r2SCAN on r2SCAN+rVV10 geometries predicts that one NO molecule in densified amorphous SiO2 (at one cell's lowest site, centred 2.96 Å from the nearest atom of the undisturbed glass, closest contact N to O 2.88 Å) (remark: not checked against measurements; the glass is a bond-switching model; the search can miss sites where the gas takes an electron or reacts) has a solution energy (relative to the free gas, negative if bound) of -0.10 eV.